Calculated properties

- NaFeSn2O6 (#15), -0.8% biaxial strain in the (001) plane: MACE-MPA-0 (machine-learned potential) (remark: not the ground state) energy relative to the unstrained cell 0.531 meV/atom, mean in-plane stress, positive in tension -0.738 GPa
- InGa5As5Sb (P3m1), +2.4% biaxial strain in the (0001) plane, other dimensions held: r²SCAN energy relative to the unstrained cell 13.19 meV/atom, mean in-plane stress, positive in tension 3.438 GPa
- Zr2Co2In (P4/mbm), -1.5% uniaxial strain along [100]: SevenNet-l3i5 (machine-learned potential) energy relative to the unstrained cell 0.720 meV/atom, uniaxial stress, positive in tension -0.891 GPa
- ZrSn2GeSi2N8 (#6), -1.5% uniaxial strain along [001]: DFT-LDA energy relative to the unstrained cell 0.505 meV/atom, uniaxial stress, positive in tension -0.820 GPa
- Sn2NF (#31), -2% uniaxial strain along [100]: rev-vdW-DF2 energy relative to the unstrained cell 1.991 meV/atom, uniaxial stress, positive in tension -1.507 GPa
- LaMnZn2 (#123), -2.25% biaxial strain in the (001) plane: SevenNet-l3i5 (machine-learned potential) energy relative to the unstrained cell 2.958 meV/atom, mean in-plane stress, positive in tension -1.086 GPa
- FePtPdNi (#47), +2.4% biaxial strain in the (100) plane, other dimensions held: PET-OMat-S (machine-learned potential) energy relative to the unstrained cell 18.42 meV/atom, mean in-plane stress, positive in tension 8.621 GPa
- RbLaS2 (#166), +1.2% biaxial strain in the (10-10) plane: r²SCAN energy relative to the unstrained cell 2.063 meV/atom, mean in-plane stress, positive in tension 0.879 GPa